r2SCAN+rVV10 gives a slab model of the orthorhombic Pca21 Hf0.5Zr0.5O2 (100) surface (free-standing, 6 cation layers) (Ps along c, interleaved Hf and Zr atomic layers, double-sided NH3 adsorption, 2 per side per 26 Å² cell) (remark: not checked against measurements) a ⟨d(M–NH2)⟩ for μ_2-NH2 on the P− face of 2.26 Å, a mean atoms-in-molecules (AIM) charge of NH2 shared by 2 cations on the negatively poled face of -0.60 e, a mean metal–NH3 distance for NH3 bonded to 1 metal atom at the negative polar face of 2.51 Å, an avg. Bader partial charge of NH3 (bound to 1 cation, negative polar surface) of 0.04 e, a mean d(M–O_2c) at the P⁻ surface of 2.01 Å and an average Bader charge of 2-fold cation-coordinated oxygen at the negatively polarized surface of -1.27 e. r2SCAN+rVV10 predicts that a slab model of the orthorhombic Pca21 ZrO2 (100) surface (free-standing, 6 cation layers) (bulk P along [001], NH3 surface density of 1 per 26 Å² on each of the two faces) (remark: not checked against measurements) has an average metal–NH2 bond length of surface μ_2-NH2 of 2.26 Å, an average Bader charge on surface NH2 groups coordinated to 2 metal atoms of -0.57 e, a mean bond length of surface oxygen with 2 cation neighbours of 2.01 Å, a mean Bader charge of 2-coordinate oxygen at the surface of -1.26 e, a mean bond length of surface oxygen with 3 cation neighbours of 2.16 Å and a mean Bader charge of 3-coordinate oxygen at the surface of -1.36 e. r2SCAN+rVV10 gives a slab model of the orthorhombic Pca21 HfO2 (110) surface (free-standing, 8 cation layers) (bulk P along [001], NH3 surface density of 1 per 36 Å² on each of the two faces) (remark: not checked against measurements) an average metal–NH2 bond length of surface μ_2-NH2 of 2.30 Å, an average Bader charge on surface NH2 groups coordinated to 2 metal atoms of -0.62 e, a mean bond length of surface oxygen with 3 cation neighbours of 2.09 Å, a mean Bader charge of 3-coordinate oxygen at the surface of -1.31 e, an average bond length d_avg between surface OH and its 1 coordinating cation of 1.97 Å and an average q_Bader of surface OH bound to 1 cation of -0.67 e.